* interstitial hydrogen near the SiO2-on-Si0.75Ge0.25(001) interface, Si0.75Ge0.25 strained to Si, host a-SiO2, depth from interface 1: 5.4 Å, bonded neighbors: 1 O at q = +1, 1 Si at q = -1: TASK (remark: one site in one model; a metastable level in HSE06; its depth differs with its charge; the same calculation in HSE06 missed its lab check) thermodynamic charge transition level ε(0/-1) referenced to the Si0.75Ge0.25 valence band maximum 0.06 eV